First-principles data

Within r²SCAN, KV₅O₈ (C2/m, monoclinic) (remark: the magnetic order is undecided) is found to have a largest atomic moment of 1.82 μB, a magnetisation of 0.33 T, a size of the spin polarisation at Fermi level of 60 % and a lead of parallel spins over the best other order of -74 meV per magnetic atom.
Sr₂BiAlO₆ (P2₁/c, monoclinic) was studied in HSE06, where its theoretical band gap equals 2.5 eV.
Within r²SCAN, Ta₂GaAl (P4mm, tetragonal) is found to have a volume of 17 Å³ per atom.
Within LDA, Ni3SiTe5 (P31m) is found to have a volume of 21 Å³ per atom.
Within vdW-DF3-opt2, Ga₃Mo₂S₇ (P-6, hexagonal) is found to have an energy of formation of -0.8 eV per atom.
Within r²SCAN+rVV10, Ti₂Si₃Se (Cmcm, orthorhombic) is found to have a mean surface energy of the equilibrium shape of 0.87 J/m², a share of the equilibrium shape on its main form of face of 63 %, a flatness of the equilibrium shape of 3.77, an elongation of the equilibrium shape of 1.06, a sphericity of the equilibrium shape of 0.69 and a formation energy of a 5 nm particle of -0.629 eV per atom.
Within r²SCAN+rVV10, the (100) surface of CaO3 (Aea2) (remark: about 0.3 eV more on a face of like energy) is found to have a semilocal electron affinity of 2.05 eV and a semilocal ionisation energy of 5.01 eV.
Within r²SCAN+rVV10, Tl₂InAlP₄ (I-4, tetragonal) is found to have a density of 5.64 g/cm³, an energy above competing phases of 110 meV/atom and a cohesive energy of 3.34 eV/atom.
Within r²SCAN+D4, Bi₄Ge₂Te₅ (R-3m, rhombohedral) is found to have a density of 7.63 g/cm³, an energy above competing phases of 87 meV/atom and a states at Fermi level of 0.02 per eV per atom.
CsCu₂VTe₄ (Pma2, orthorhombic) was studied in r²SCAN, where its volume equals 36 Å³ per atom.
Within r²SCAN+rVV10, KNa(HNO₃)₄(NO₃)₂ (P1, triclinic) is found to have a depth of the self-trapped hole's level of 2.89 eV and a hole self-trapping energy of 1.53 eV.
rock-salt ThC(100) surface was studied in r²SCAN+rVV10, where its work function equals 2.9 eV.
GdBi31O16Se32 (P4mm) was studied in HSE06, where its theoretical band gap equals 1.1 eV.
GaAsO₄ (P2/c, monoclinic) was studied in HSE06, where its theoretical band gap equals 3.7 eV.
Within PBEsol, GeSiB₅(31-1) surface (C2, monoclinic) (remark: may be polar) is found to have a surface energy of 2.3 J/m².
The (100) surface of GdIn6GaSe20 (P21) was studied in r²SCAN, where its surface energy equals 0.1 J/m².
Y₂SnSb (R-3m, rhombohedral) was studied in r²SCAN, where its density equals 5.79 g/cm³, its energy above competing phases equals 115 meV/atom, its cohesive energy equals 4.52 eV/atom and its states at Fermi level equals 0.48 per eV per atom.
AgCuSc₂O₄(10-17) surface (R-3m, rhombohedral) was studied in r²SCAN+rVV10, where its surface energy equals 1.2 J/m².
Ag20Ge10OS20 (P-1) was studied in HSE06, where its theoretical band gap with spin-orbit coupling equals 1.42 eV, its density equals 5.09 g/cm³ and its energy above competing phases equals 14 meV/atom.
Ba₂AgSi₃ (Fddd, orthorhombic) was studied in r²SCAN, where its energy of formation equals -0.5 eV per atom.
Neutral Va(Ga) in In₃Ga₅O₁₂ (Ia-3d, cubic) (Ga-rich conditions) was studied in r²SCAN, where its defect formation energy equals 8.1 eV.
Within r²SCAN, La₅Th₃Ge₆(01-12) surface (R3, rhombohedral) is found to have a surface energy of 1.1 J/m².
RbHf₅Ti₂N₈ (P-6m2, hexagonal) was studied in r²SCAN, where its volume equals 12 Å³ per atom.
Within r²SCAN, WRh (Pnma, orthorhombic) is found to have a volume of 15 Å³ per atom.